Calculated properties

Within GGA-PBEsol, RuCo4Ag3 (P1) is found to have a magnetization M of 0.89 Bohr magnetons per atom.
Within r²SCAN, a (110) film of TiCoNiCu (about 8 Å thick, with Ag for the outermost Cu) is found to have a magnetization M of 0.17 Bohr magnetons per atom.
Within GGA-PBEsol, the (101) surface of BaHo2PdO5 (P4/mbm) (4.3 Å film) is found to have a magnetization M of 0.89 Bohr magnetons per atom.
Within r²SCAN, the (100) face of ZrTaCoSi2 (I-4m2) (d_slab = 3.8 Å) is found to have a magnetization M of 0.25 Bohr magnetons per atom.
MgZnV2O6 (Amm2) was studied in PBEsol+SOC, where its magnetization M equals 0.20 Bohr magnetons per atom.
LiMnIrO6 (P312) was studied in BEEF-vdW (remark: doubtful), where its magnetization M equals 0.11 Bohr magnetons per atom.
The (110) face of Cr3Ru (P4/mmm) (d_slab = 6.0 Å) was studied in r²SCAN (remark: doubtful), where its magnetization M equals 0.47 Bohr magnetons per atom.
Within r²SCAN, Fe3Co6NiPd5 (Cm) is found to have a magnetization M of 1.50 Bohr magnetons per atom.
Within AM05, Ti3Pd2PtIn3 (P-62m) is found to have a magnetization M of 0.07 Bohr magnetons per atom.
Within GGA-PBEsol, HfTiMn2Cu8Ga4 (I4/mmm) is found to have a magnetization M of 0.47 Bohr magnetons per atom.
A (010) surface slab of Fe2Zr3Si4 (slab thickness of about 8 Å, surface indexed in the ordered cell) was studied in r²SCAN, where its magnetization M equals 0.44 Bohr magnetons per atom.
Within r²SCAN, TiAl7O12 (P1) is found to have a magnetization M of 0.05 Bohr magnetons per atom.
The (100) face of Ba2TbNbO6 (I4/m) (d_slab = 11.9 Å) was studied in r²SCAN, where its magnetization M equals 0.60 Bohr magnetons per atom.
Within r²SCAN, Ta4VS8 (Cm) is found to have a magnetization M of 0.23 Bohr magnetons per atom.
Within GGA-PBEsol, the (100) face of Ir2CoZn (I-4m2) (d_slab = 7.4 Å) (remark: doubtful) is found to have a magnetization M of 0.07 Bohr magnetons per atom.
A 2D sheet of Mn3PtS8 (R-3m) (1-layer) was studied in rVV10, where its magnetization M equals 0.75 Bohr magnetons per atom.
A (11-20) surface slab of Ce2In (about 8 Å thick, with yttrium in place of the outermost cerium) was studied in GGA-PBEsol, where its magnetization M equals 0.39 Bohr magnetons per atom.
Within rVV10, a 2D sheet of VSe2 (Cmce) (2-layer) is found to have a magnetization M of 0.32 Bohr magnetons per atom.
A 2D sheet of Co3NiO8 (R-3m) (2-layer) was studied in rVV10, where its magnetization M equals 0.25 Bohr magnetons per atom.
Within rVV10, CePd2Al2In6 (C2/m) is found to have a magnetization M of 0.09 Bohr magnetons per atom.
Within GGA-PBEsol, MnFeCo4Ni4 (Pmm2) (remark: doubtful) is found to have a magnetization M of 0.86 Bohr magnetons per atom.
A (10-10) film of Zr2NiZn3 (about 9 Å thick (on the ordered crystal's own axes), with Hg for the outermost Zn) was studied in GGA-PBEsol, where its magnetization M equals 0.10 Bohr magnetons per atom.
Within GGA-PBEsol, the (100) face of URh2Ge2 (P4/nmm) (d_slab = 8.3 Å) (remark: not the ground state) is found to have a magnetization M of 0.36 Bohr magnetons per atom.
A (010) surface slab of TiPt2 (about 8 Å thick, with silver in place of the outermost platinum) was studied in GGA-PBEsol, where its magnetization M equals 0.18 Bohr magnetons per atom.